DFT results

formula, space group, case, experiment, functional, remark, result
monoclinic Rb4AuICl2, "P2/m, No. 10", "Br_Cl (site 2 of 2), substituted fraction x = 1/8", -, vdW-DF2, -, theoretical largest eigenvalue gap in the neighborhood of the Fermi level 3.032 eV; theoretical HOMO-LUMO gap 3.032 eV
monoclinic InVO4, C2/m, "Au substituting for In (site 1 of 2), 1 in 4", -, HSE06 hybrid DFT, -, theoretical largest eigenvalue gap in the neighborhood of the Fermi level 2.089 eV; theoretical HOMO-LUMO gap 2.089 eV; total spin moment m_s of the cell 2 Bohr magnetons; largest on-site spin moment 0.984 Bohr magnetons
orthorhombic perovskite BaTiO3, -, "Se_Ti, substituted fraction x = 1/6", undoped BaTiO3 (P4mm): band gap 3.4 eV, HISS, "doubtful: the cells may differ in a second way, such as a distortion that only some of them made, so their differences needn't come from the stated change", theoretical largest eigenvalue gap in the neighborhood of the Fermi level 4.857 eV; theoretical HOMO-LUMO gap 4.857 eV
NaScIn2Cl6, R3, -, -, RS-DDH, -, theoretical largest eigenvalue gap in the neighborhood of the Fermi level 5.045 eV; theoretical HOMO-LUMO gap 5.045 eV
trigonal ZrMo2O8, "P-3m1, No. 164", -, -, r2SCAN+rVV10, -, theoretical largest eigenvalue gap in the neighborhood of the Fermi level 3.601 eV; theoretical HOMO-LUMO gap 3.601 eV
orthorhombic YAlO3, "Pnma, No. 62", -, -, MN15, -, theoretical largest eigenvalue gap in the neighborhood of the Fermi level 9.191 eV; theoretical HOMO-LUMO gap 9.191 eV
orthorhombic YScO3, "Imma, No. 74", "Ba_Y, substituted fraction x = 1/6", "YScO3 (phase not stated): band gap 5.8 eV (film, co-sputtered on Ge)", HSE06 hybrid DFT, -, theoretical largest eigenvalue gap in the neighborhood of the Fermi level 4.098 eV; theoretical HOMO-LUMO gap 1.224 eV; total spin moment m_s of the cell 1 Bohr magnetons; largest on-site spin moment 0.757 Bohr magnetons
orthorhombic K3YB2O6, "Pnnm, No. 58", -, -, HSE06 hybrid DFT, -, theoretical largest eigenvalue gap in the neighborhood of the Fermi level 4.790 eV; theoretical HOMO-LUMO gap 4.790 eV